Compound; Space group; Functional; Electronic DOS in a window of about ±0.2 eV centered on the Fermi energy [states/eV per atom]; Spin polarisation in the vicinity of the Fermi level [%]; Largest on-site spin moment [μB]
CoRh2ScB; #123; mBEEF; 0.246; -82.78; 1.140